Simulation summary

[optB88-vdW] trigonal ordered Hf0.5Ti0.5S2 (#164), under biaxial strain of +2% in the (0001) plane: strain energy Es = 7.937 meV atom⁻¹, mean biaxial stress (tension positive) = 3.084 GPa
[SevenNet-0 (machine-learned potential)] hexagonal Ta3Al3C5 (#194): incompressibility = 209 GPa
[LDA] monoclinic AlB3N3P (#8): volume = 8.3 Å3/atom
[WC] t-HfO2 (remark: doubtful: it includes the strain energy of another functional's geometry): ΔEf = -3.60 eV atom⁻¹; vs measured: HfO2 (monoclinic, P21/c): formation enthalpy -1113 kJ/mol (298 K)
[TASK] Mg4S3Te (Cm): conduction-band effective mass = 0.37 m_0
[rSCAN] orthorhombic Mn2SeSO8 (#38), ↑↓↑↓ spin stacking of (100) planes: magnetic moment per atom = 0.00 μB/atom
[HSE06@PBE] RbKTe3 (Cmc21): calculated Eg (direct) = 1.183 eV
[PBEsol] RbKSn2O3 (R-3m) (remark: without LO-TO splitting): highest phonon wavenumber at q = 0 (without LO–TO splitting) = 679 cm-1
[PBE] hexagonal Ta2Nb2CN3 (#187): ΔEf = -0.84 eV atom⁻¹
[LDA] tetragonal ordered GaP0.2Sb0.8 (#123), pressurized to 6 GPa (remark: doubtful): DOS near EF (about ±0.2 eV) = 0.414 states/eV per atom
[revPBE] ordered GeSTe0.5Se0.5, 2D sheet, under an in-plane biaxial strain of -0.8%: DOS near EF (about ±0.2 eV) = 0.308 states/eV per atom
[PBE] orthorhombic Mn7Co (#65) (remark: doubtful: it includes the strain energy of another functional's geometry): ΔEf = 0.10 eV atom⁻¹
[PBEsol] orthorhombic Au3Ag3Sb2 (#25): calculated band gap Eg = 0.00 eV
[PBEsol] ScGe2SbS5, 2D sheet, under an in-plane biaxial strain of -1% (remark: doubtful): IP = 6.43 eV
[PBE0@PBE] monoclinic ordered Mg0.875Zn0.125O (#10), pressurized to 1.5 GPa: calculated band gap Eg = 6.27 eV
[Stillinger-Weber (force field)] trigonal ordered Hg0.25Zn0.75S (#156), under biaxial strain of +2% in the (10-10) plane: volume = 21.4 Å3/atom
[r2SCAN+D3(BJ)] Al8Te2Se3S3 (Cm), -0.75% biaxial strain in the (100) plane: volume = 25.0 Å3/atom
[PBEsol] PbSiGe2 (P-4m2), on the lattice of SnSiGe2: lowest zone-center optical phonon frequency (negative if imaginary) = 35.63 cm-1
[PBE+D3(BJ)] In3GaTe4 (P3m1), on the lattice of In3GaSe4: calculated band gap Eg = 0.00 eV
[GFN1-xTB (tight binding)] trigonal Sn2SiGe3 (#156), under biaxial strain of -1% in the (0001) plane: strain energy Es = 1.878 meV atom⁻¹, mean biaxial stress (tension positive) = -1.110 GPa
[WC] rhombohedral LiNbS3 (#148), uniaxial strain ε = +0.75% along [1-100]: calculated band gap Eg = 0.87 eV
[PET-MAD-S 1.6 (machine-learned potential)] orthorhombic ZrTaSi2 (#25) (remark: doubtful: it relaxed to a cell whose proportions differ from the given one's by over 8%): ΔEf = -0.39 eV atom⁻¹
[PET-MAD-S 1.6 (machine-learned potential)] trigonal SrAl2Si2 (#164), under biaxial strain of +1.5% in the (0001) plane: strain energy Es = 4.119 meV atom⁻¹, mean biaxial stress (tension positive) = 1.881 GPa
[r2SCAN] tetragonal ZnGaAlSe4 (#82), pressurized to 1 GPa: calculated Eg (direct) = 2.617 eV